We ran DFT (PBEsol) on monoclinic Hg3BiI3 [Pm] and found that its enthalpy of formation is -0.28 eV atom⁻¹.

We ran DFT (PBEsol) on monoclinic Mn3CoPt4 [C2/m] (remark: not the ground state) and found that its average distance from the Mn site to its 12 nearest neighbors is 2.702 Å.

We ran DFT (r2SCAN) on orthorhombic VRu5 [Cmmm] and found that its calculated band gap is 0.00 eV.

We ran hybrid DFT (HSE06) on rhombohedral Ba2LaTaO6 [R-3] ((11-20) plane strained biaxially by -0.5%) and found that its unit-cell parameter c is 14.72 Å, its calculated density is 7.165 g/cm^3 and its nearest-neighbor distance averaged over all atoms is 2.175 Å.

We ran r²SCAN+D3(BJ) on rhombohedral TiAlBr6 [R-3] and found that its magnetic moment is 0.12 μ_B/atom.

When hexagonal TaZrSe2 [P6_3/mmc] is calculated with DFT (r2SCAN), the V/N is 21.8 Å³ per atom.

When Mg2Hg2S3Te [Pmmm] is calculated with DFT (LDA), the calculated band gap is 0.00 eV.

When rhombohedral CrCoF6 [R-3] is calculated with TM, the magnetic moment is 0.12 μ_B/atom.

We ran hybrid DFT (HSE06) on monoclinic Li7Mg5Ni4Ag2 [Cm] ((001) plane strained biaxially by +0.5%) and found that its near-Fermi-level density of states (DOS, window half-width ≈ 0.4 eV) is 0.317 states/eV per atom.

We ran AM05 on monoclinic Hf4N3 [C2/m] ((001) plane strained biaxially by -3%) and found that its near-Fermi-level density of states (DOS, window half-width ≈ 0.2 eV) is 0.327 states/eV per atom.

When UCuSb2 [P4/nmm] is calculated with DFT (PBEsol), the near-Fermi-level density of states (DOS, window half-width ≈ 0.2 eV) is 1.882 states/eV per atom, the degree of spin polarisation around E_F is 83.78 % and the maximum local spin moment is 2.110 μB.

When ZrHf3Si3Ge [Pm] (on the lattice of ZrTi3Si3Ge) is calculated with DFT (r2SCAN), the calculated band gap is 0.00 eV.